Q: What does r²SCAN+D4 give for neutral antisite indium on the antimony sublattice (InSb) (next to 4 In) in In3Ga2As3Sb2 (space group Cm) (30-atom cell, from the pure elements) (remark: doubtful: it includes the strain energy of another functional's geometry)?
A: The formation energy is 1.21 eV.